Calculated properties

RuCl₂(CO)₃(a) → RuCl(CO)₃(a) + Cl(a) on the Ru(0001) surface with a preadsorbed chlorine density of 3.9 atoms/nm², 1.02 nm² surface supercell
functional: rev-vdW-DF2
Ru-Cl distance in the transition state (breaking bond): 3.19 Å
magnitude of the transition state's imaginary frequency (rigid slab): 38 cm-1
net Bader charge on the adsorbate in the transition state: -1.02 e
zero-point correction to the forward barrier: -0.02 eV